Computed values

Formula, Symmetry, Case, Theory, Remark, Result, experiment
beta-InSe, -, "Cd_Se center, 1 in 16", r²SCAN+D3(BJ), -, a-axis lattice constant 4.035 angstrom; c lattice constant 16.77 angstrom; mean dopant-site bond length (CN = 3) 2.903 angstrom; relative change in volume per atom -0.877 %, -
RhScSi3, Cmmm, -, r²SCAN, -, calculated E_g 0.00 eV, -
RbTaSBr4, C2, "neutral O interstitial, 28-atom cell, from the pure elements", OFR2, doubtful: it includes the strain energy of another functional's geometry, E_f -1.21 eV, -
ordered In0.2Ga0.8As (010) surface, Cm, 8.1 Å film, HSE12s, -, calculated E_g 1.70 eV, "In0.2Ga0.8As (alloy, F-43m): band gap 1.13 eV (film, 300 K, direct; epitaxial single crystal on (100) GaAs, n = 1e17-1e18 cm-3, electroreflectance)"